Relaxed structures from a DFT study of interstitial He at the 1/2⟨111⟩ edge dislocation in W (Im-3m)

They can include metastable forms and reference structures, such as a clean host or a free molecule. Learned potentials proposed many of the starting structures, and made any amorphous part.

The defect in the dipole's cell (HeW609), relaxed in PBEsol with the first 429 atoms held:
610
Lattice="39.8148 0 0 0.4843 31.2347 -2.5757 0 0 7.7272" pbc="T T T"
W 19.298 15.622 -1.289
W 0.711 15.689 -1.291
W 3.355 15.82 -1.294
W 16.659 15.759 -1.286
W 6.01 15.929 -1.294
W 14.012 15.882 -1.284
W 8.679 15.984 -1.291
W 11.351 15.967 -1.287
W 0.592 20.234 -1.29
W 3.272 20.339 -1.292
W 16.762 20.297 -1.286
W 5.967 20.417 -1.292
W 11.377 20.444 -1.288
W 14.076 20.389 -1.286
W 8.672 20.455 -1.29
W 0.388 24.712 -1.285
W 3.152 24.807 -1.289
W 16.925 24.777 -1.291
W 5.909 24.88 -1.291
W 8.663 24.918 -1.29
W 11.415 24.911 -1.289
W 14.168 24.861 -1.289
W 40.011 29.091 -1.287
W 3.028 29.21 -1.289
W 17.08 29.177 -1.29
W 5.849 29.31 -1.29
W 14.257 29.289 -1.29
W 8.653 29.368 -1.291
W 11.45 29.361 -1.29
W 5.374 9.097 -0.057
W 7.901 9.272 -0.063
W 0.574 0.068 -0.001
W 17.627 0.074 -0.002
W 3.426 0.197 -0.001
W 14.772 0.211 -0.003
W 6.273 0.311 -0.003
W 11.928 0.324 0
W 9.102 0.365 -0.002
W 26.237 4.12 -0.001
W 29.012 4.095 0
W 31.789 4.123 0.001
W 23.455 4.192 0
W 34.573 4.195 0
W 20.657 4.295 0.002
W 37.372 4.295 -0.003
W 0.37 4.408 -0.006
W 17.84 4.415 0.005
W 3.21 4.536 -0.01
W 14.991 4.553 0.006
W 6.105 4.687 -0.01
W 12.079 4.715 -0.001
W 9.093 4.819 0
W 23.569 8.638 -0.002
W 26.292 8.576 -0.002
W 29.019 8.553 -0.001
W 31.748 8.574 0.001
W 34.474 8.634 0.002
W 20.855 8.729 0.001
W 37.193 8.722 -0.002
W 18.154 8.838 0.008
W 39.901 8.827 -0.008
W 2.76 8.949 -0.023
W 15.489 8.968 0.026
W 10.375 9.293 0.041
W 29.024 13.022 -0.001
W 31.713 13.048 0.002
W 23.664 13.137 -0.005
W 26.338 13.055 -0.004
W 34.39 13.124 0.003
W 37.052 13.234 0.002
W 21.007 13.252 -0.003
W 18.364 13.384 -0.001
W 39.701 13.363 0
W 2.523 13.502 -0.004
W 15.731 13.528 0.002
W 5.157 13.643 -0.005
W 7.801 13.742 -0.004
W 13.098 13.666 0.002
W 10.452 13.753 0
W 18.472 17.949 0.001
W 39.592 17.923 -0.003
W 2.43 18.047 -0.005
W 5.097 18.148 -0.005
W 15.82 18.071 0.002
W 7.779 18.21 -0.003
W 10.468 18.217 0
W 13.151 18.166 0.002
W 39.41 22.452 0.003
W 2.308 22.552 -0.002
W 5.031 22.632 -0.004
W 15.933 22.578 -0.001
W 7.758 22.681 -0.003
W 10.486 22.687 -0.001
W 13.212 22.651 0
W 39.164 26.873 0.003
W 2.158 26.983 0
W 16.072 27.02 -0.002
W 4.952 27.076 -0.002
W 7.733 27.134 -0.003
W 10.508 27.145 -0.002
W 13.285 27.104 -0.001
W 38.972 31.217 -0.001
W 12.895 9.13 0.063
W 7.845 6.914 1.249
W 36.509 2.071 1.286
W 19.623 2.152 1.289
W 39.346 2.193 1.285
W 2.385 2.325 1.284
W 16.77 2.29 1.288
W 13.895 2.44 1.286
W 5.261 2.468 1.286
W 8.141 2.579 1.282
W 11.014 2.568 1.288
W 28.098 6.325 1.287
W 30.85 6.332 1.288
W 22.591 6.436 1.289
W 25.346 6.362 1.287
W 33.605 6.383 1.288
W 19.829 6.534 1.292
W 36.365 6.465 1.286
W 17.058 6.646 1.3
W 39.13 6.564 1.281
W 2.091 6.674 1.271
W 4.908 6.789 1.259
W 14.248 6.765 1.31
W 11.331 6.902 1.325
W 25.418 10.831 1.284
W 28.12 10.79 1.286
W 30.826 10.796 1.288
W 33.528 10.847 1.29
W 22.728 10.913 1.284
W 36.219 10.936 1.29
W 20.054 11.022 1.287
W 38.894 11.047 1.287
W 17.401 11.149 1.293
W 1.731 11.175 1.279
W 4.355 11.326 1.27
W 14.775 11.3 1.302
W 6.958 11.479 1.267
W 9.565 11.543 1.288
W 12.173 11.461 1.306
W 36.124 15.464 1.291
W 20.178 15.576 1.285
W 38.766 15.598 1.287
W 1.592 15.734 1.284
W 17.539 15.714 1.289
W 14.896 15.844 1.292
W 4.239 15.86 1.281
W 12.24 15.945 1.29
W 6.899 15.955 1.283
W 9.57 15.986 1.287
W 1.483 20.271 1.284
W 17.653 20.261 1.288
W 4.169 20.369 1.283
W 6.868 20.435 1.285
W 12.278 20.431 1.289
W 14.973 20.361 1.29
W 9.574 20.457 1.287
W 1.309 24.746 1.289
W 4.072 24.835 1.286
W 15.086 24.836 1.286
W 6.828 24.898 1.285
W 9.58 24.921 1.286
W 12.332 24.899 1.287
W 1.141 29.131 1.288
W 18.025 29.135 1.285
W 3.97 29.246 1.286
W 6.786 29.336 1.285
W 12.383 29.343 1.285
W 15.196 29.255 1.286
W 9.586 29.374 1.285
W 3.644 8.994 2.544
W 6.228 9.16 2.504
W 8.746 9.3 2.54
W 18.579 0.028 2.575
W 1.525 0.112 2.575
W 4.377 0.238 2.574
W 15.724 0.166 2.573
W 7.218 0.338 2.571
W 12.874 0.291 2.574
W 10.042 0.362 2.574
W 27.163 4.106 2.575
W 29.937 4.099 2.576
W 32.716 4.143 2.576
W 24.384 4.164 2.575
W 35.505 4.226 2.575
W 21.591 4.258 2.577
W 38.308 4.331 2.572
W 1.313 4.449 2.568
W 18.781 4.373 2.579
W 15.946 4.505 2.583
W 4.167 4.583 2.566
W 7.089 4.737 2.574
W 13.058 4.661 2.581
W 10.076 4.81 2.566
W 24.476 8.614 2.573
W 27.2 8.563 2.574
W 29.928 8.555 2.576
W 32.656 8.59 2.577
W 21.758 8.696 2.575
W 35.381 8.661 2.577
W 19.052 8.8 2.581
W 38.098 8.755 2.572
W 0.982 8.865 2.564
W 16.375 8.921 2.593
W 13.754 9.07 2.625
W 11.222 9.255 2.642
W 27.232 13.038 2.573
W 29.921 13.024 2.576
W 24.554 13.105 2.571
W 32.607 13.068 2.578
W 21.891 13.211 2.572
W 35.28 13.158 2.579
W 19.244 13.339 2.574
W 37.936 13.276 2.577
W 0.766 13.408 2.574
W 16.608 13.479 2.577
W 3.401 13.55 2.571
W 13.976 13.623 2.578
W 6.037 13.683 2.571
W 11.336 13.732 2.577
W 8.685 13.758 2.573
W 37.831 17.834 2.575
W 19.353 17.905 2.576
W 0.66 17.966 2.572
W 16.705 18.033 2.577
W 3.317 18.084 2.57
W 14.043 18.138 2.578
W 5.99 18.174 2.571
W 8.675 18.219 2.573
W 11.364 18.205 2.576
W 0.498 22.487 2.577
W 16.838 22.548 2.574
W 3.215 22.581 2.572
W 14.12 22.63 2.576
W 5.939 22.653 2.572
W 8.667 22.688 2.573
W 11.395 22.68 2.575
W 40.102 26.911 2.577
W 3.09 27.016 2.574
W 17.005 26.986 2.572
W 5.88 27.1 2.573
W 8.658 27.144 2.573
W 11.433 27.137 2.574
W 14.212 27.08 2.574
W 37.07 31.13 2.574
W 20.015 31.216 2.575
W 3.022 6.712 3.841
W 5.87 6.835 3.829
W 5.223 11.382 3.842
W 7.826 11.514 3.846
W 34.625 1.996 3.863
W 20.57 2.109 3.864
W 37.454 2.111 3.861
W 0.48 2.236 3.86
W 17.724 2.243 3.864
W 3.342 2.372 3.86
W 14.856 2.39 3.862
W 6.223 2.512 3.862
W 11.973 2.532 3.86
W 9.099 2.584 3.859
W 26.263 6.345 3.862
W 29.015 6.322 3.863
W 31.768 6.345 3.864
W 23.51 6.408 3.863
W 34.524 6.407 3.863
W 20.75 6.499 3.866
W 37.286 6.497 3.86
W 0.238 6.599 3.854
W 17.984 6.607 3.872
W 15.193 6.724 3.884
W 8.96 6.919 3.85
W 12.319 6.864 3.899
W 26.318 10.813 3.861
W 29.022 10.786 3.862
W 31.728 10.808 3.864
W 23.624 10.882 3.859
W 34.427 10.874 3.866
W 20.943 10.983 3.861
W 37.113 10.971 3.865
W 18.283 11.105 3.866
W 39.78 11.088 3.86
W 2.609 11.222 3.852
W 15.648 11.246 3.874
W 13.041 11.413 3.883
W 10.437 11.53 3.874
W 21.058 15.53 3.86
W 37.005 15.508 3.865
W 39.646 15.643 3.862
W 18.419 15.668 3.863
W 2.473 15.778 3.858
W 15.778 15.802 3.867
W 5.124 15.897 3.857
W 13.127 15.916 3.867
W 7.788 15.974 3.86
W 10.46 15.981 3.864
W 39.518 20.195 3.863
W 2.377 20.306 3.859
W 15.868 20.331 3.865
W 5.068 20.395 3.859
W 7.77 20.447 3.861
W 13.178 20.412 3.865
W 10.476 20.453 3.863
W 2.231 24.778 3.863
W 16.005 24.808 3.861
W 4.99 24.859 3.861
W 7.746 24.911 3.861
W 10.498 24.919 3.862
W 13.25 24.882 3.862
W 39.063 29.049 3.864
W 2.086 29.171 3.863
W 16.137 29.217 3.861
W 4.91 29.28 3.861
W 13.319 29.319 3.861
W 7.72 29.356 3.861
W 10.518 29.371 3.861
W 16.676 0.12 5.149
W 5.325 0.277 5.149
W 13.822 0.253 5.149
W 8.161 0.356 5.148
W 36.438 4.259 5.149
W 39.246 4.369 5.146
W 2.259 4.491 5.142
W 5.133 4.634 5.141
W 11.078 4.768 5.137
W 25.384 8.593 5.149
W 39.001 8.79 5.146
W 1.873 8.905 5.135
W 4.513 9.043 5.108
W 7.064 9.223 5.073
W 28.128 13.027 5.149
W 25.445 13.078 5.147
W 22.777 13.173 5.147
W 20.125 13.295 5.148
W 1.645 13.455 5.149
W 4.278 13.598 5.146
W 6.918 13.717 5.147
W 38.711 17.879 5.149
W 1.544 18.008 5.147
W 4.206 18.118 5.146
W 6.884 18.195 5.147
W 4.122 22.608 5.147
W 6.848 22.669 5.148
W 6.806 27.119 5.148
W 9.583 27.148 5.149
W 15.141 27.052 5.149
W 39.438 0.025 5.15
W 2.475 0.155 5.151
W 10.984 0.347 5.151
W 25.311 4.14 5.151
W 28.088 4.098 5.151
W 30.863 4.108 5.152
W 22.524 4.224 5.152
W 33.644 4.167 5.151
W 19.72 4.334 5.154
W 16.896 4.459 5.158
W 14.028 4.606 5.156
W 8.095 4.783 5.159
W 28.11 8.556 5.15
W 30.838 8.562 5.152
W 33.565 8.611 5.153
W 22.663 8.666 5.15
W 36.287 8.69 5.151
W 19.952 8.763 5.154
W 17.263 8.878 5.163
W 14.616 9.017 5.187
W 12.057 9.2 5.225
W 9.556 9.3 5.156
W 30.817 13.033 5.152
W 33.499 13.094 5.154
W 36.167 13.195 5.154
W 38.819 13.319 5.152
W 17.486 13.431 5.151
W 14.854 13.577 5.154
W 12.218 13.703 5.154
W 9.568 13.762 5.15
W 17.589 17.992 5.153
W 14.932 18.106 5.154
W 9.572 18.221 5.15
W 12.259 18.189 5.153
W 1.403 22.52 5.151
W 15.027 22.606 5.151
W 9.577 22.69 5.15
W 12.304 22.668 5.151
W 1.223 26.947 5.152
W 4.022 27.047 5.15
W 12.358 27.123 5.15
W 38.021 31.173 5.15
W 35.567 2.032 6.438
W 21.515 2.067 6.44
W 18.675 2.197 6.44
W 38.399 2.151 6.436
W 1.431 2.28 6.436
W 15.814 2.339 6.439
W 4.301 2.42 6.437
W 12.933 2.49 6.436
W 7.182 2.55 6.436
W 10.057 2.582 6.439
W 27.181 6.332 6.438
W 29.933 6.325 6.439
W 24.428 6.383 6.439
W 32.686 6.362 6.44
W 35.444 6.435 6.438
W 21.671 6.467 6.441
W 38.208 6.53 6.435
W 1.163 6.636 6.426
W 18.907 6.569 6.446
W 3.961 6.749 6.413
W 6.849 6.882 6.393
W 27.219 10.799 6.437
W 29.924 10.788 6.439
W 32.629 10.825 6.441
W 21.835 10.947 6.436
W 24.52 10.855 6.435
W 35.324 10.903 6.442
W 38.005 11.008 6.439
W 0.849 11.131 6.433
W 19.167 11.063 6.44
W 16.523 11.196 6.447
W 3.483 11.273 6.424
W 6.089 11.435 6.417
W 8.694 11.537 6.429
W 35.241 15.422 6.443
W 37.886 15.553 6.44
W 16.128 6.685 6.456
W 13.293 6.811 6.466
W 10.273 6.922 6.451
W 13.906 11.357 6.457
W 11.304 11.501 6.455
W 27.284 19.74 -1.302
W 29.901 19.703 -1.284
W 32.506 19.812 -1.279
W 24.678 19.878 -1.298
W 22.063 20.043 -1.291
W 35.115 19.97 -1.283
W 37.748 20.11 -1.288
W 19.424 20.179 -1.287
W 25.261 24.427 -1.287
W 31.837 24.359 -1.261
W 34.67 24.494 -1.277
W 22.443 24.558 -1.293
W 37.445 24.606 -1.282
W 19.68 24.675 -1.292
W 28.547 28.645 -1.29
W 31.425 28.698 -1.293
W 25.661 28.755 -1.272
W 34.313 28.838 -1.29
W 22.777 28.909 -1.281
W 19.917 29.05 -1.288
W 37.171 28.967 -1.287
W 28.297 24.317 -1.241
W 26.375 17.533 -0.004
W 29.027 17.48 -0.003
W 31.68 17.526 -0.001
W 34.318 17.646 0
W 23.738 17.662 -0.001
W 21.109 17.81 0
W 36.951 17.787 -0.001
W 29.016 21.949 -0.001
W 26.515 22.036 -0.049
W 31.525 22.022 0.037
W 23.96 22.221 -0.019
W 34.086 22.201 0.018
W 36.728 22.336 0.007
W 21.32 22.363 -0.005
W 18.638 22.48 -0.002
W 27.528 26.458 0.042
W 30.549 26.464 -0.039
W 24.552 26.64 0.007
W 33.501 26.628 0.001
W 21.69 26.789 -0.001
W 36.354 26.756 0.004
W 18.872 26.912 -0.002
W 27.615 30.888 0.002
W 30.435 30.884 0.003
W 24.775 30.991 0.005
W 33.272 30.972 -0.002
W 21.92 31.125 0.004
W 36.124 31.093 -0.002
W 29.92 24.277 1.223
W 25.279 1.922 1.289
W 28.078 1.868 1.289
W 30.873 1.887 1.288
W 22.459 2.027 1.289
W 33.685 1.965 1.288
W 25.468 15.324 1.283
W 28.136 15.26 1.285
W 30.808 15.27 1.288
W 33.473 15.346 1.291
W 22.817 15.439 1.283
W 28.15 19.698 1.273
W 30.765 19.732 1.294
W 25.545 19.822 1.275
W 33.371 19.866 1.297
W 22.939 19.993 1.283
W 35.988 20.019 1.29
W 20.307 20.136 1.287
W 38.632 20.152 1.287
W 26.231 24.364 1.265
W 32.805 24.412 1.289
W 23.381 24.519 1.276
W 35.6 24.532 1.3
W 20.599 24.637 1.284
W 38.365 24.642 1.293
W 17.841 24.745 1.285
W 29.503 28.641 1.292
W 26.62 28.703 1.298
W 32.387 28.739 1.283
W 23.738 28.855 1.297
W 35.267 28.882 1.286
W 20.867 29.005 1.289
W 38.12 29.01 1.289
W 27.349 21.959 2.528
W 24.818 22.169 2.548
W 27.258 17.505 2.572
W 29.912 17.483 2.574
W 24.616 17.615 2.574
W 32.559 17.562 2.574
W 35.195 17.693 2.576
W 21.986 17.761 2.575
W 29.851 21.907 2.583
W 32.367 22.089 2.604
W 34.96 22.248 2.59
W 22.203 22.318 2.566
W 19.535 22.443 2.573
W 37.619 22.374 2.581
W 28.554 26.422 2.575
W 31.558 26.522 2.564
W 25.522 26.579 2.582
W 22.632 26.746 2.573
W 34.458 26.674 2.579
W 37.294 26.798 2.579
W 19.808 26.873 2.574
W 25.725 30.945 2.58
W 28.556 30.869 2.578
W 31.378 30.903 2.578
W 34.222 31.01 2.572
W 22.872 31.079 2.58
He 28.709 24.02 3.612
W 26.413 19.774 3.848
W 26.214 1.897 3.865
W 29.009 1.867 3.865
W 31.808 1.908 3.864
W 23.401 1.989 3.866
W 26.356 15.296 3.859
W 29.026 15.256 3.862
W 31.698 15.288 3.865
W 23.7 15.398 3.858
W 34.357 15.383 3.867
W 29.026 19.689 3.862
W 31.638 19.766 3.876
W 23.81 19.938 3.855
W 34.24 19.921 3.869
W 21.187 20.091 3.862
W 36.867 20.066 3.865
W 18.538 20.22 3.865
W 27.024 24.32 3.932
W 31.012 24.298 3.88
W 24.27 24.473 3.857
W 33.737 24.456 3.876
W 21.517 24.597 3.856
W 36.527 24.569 3.872
W 18.759 24.711 3.861
W 39.285 24.677 3.867
W 27.591 28.65 3.864
W 30.468 28.653 3.867
W 24.697 28.803 3.872
W 33.35 28.788 3.859
W 36.22 28.925 3.863
W 21.821 28.958 3.867
W 18.97 29.093 3.863
W 28.142 17.487 5.148
W 25.495 17.572 5.15
W 22.861 17.711 5.15
W 28.19 21.922 5.133
W 25.669 22.096 5.116
W 23.085 22.269 5.14
W 20.428 22.403 5.148
W 29.528 26.395 5.145
W 17.936 26.95 5.149
W 35.173 31.051 5.149
W 30.795 17.501 5.15
W 33.439 17.602 5.15
W 36.072 17.74 5.151
W 20.23 17.857 5.152
W 30.679 21.984 5.181
W 33.221 22.146 5.179
W 35.842 22.294 5.16
W 38.514 22.412 5.156
W 17.737 22.514 5.15
W 26.486 26.541 5.189
W 32.538 26.585 5.163
W 23.585 26.697 5.158
W 35.407 26.716 5.155
W 20.746 26.832 5.15
W 38.233 26.837 5.155
W 26.672 30.912 5.152
W 29.495 30.868 5.152
W 32.325 30.935 5.151
W 23.825 31.033 5.157
W 20.968 31.171 5.154
W 27.147 1.879 6.441
W 29.941 1.873 6.44
W 32.746 1.935 6.439
W 24.341 1.954 6.441
W 27.245 15.275 6.436
W 29.917 15.258 6.439
W 32.586 15.315 6.442
W 24.582 15.359 6.434
W 21.936 15.483 6.435
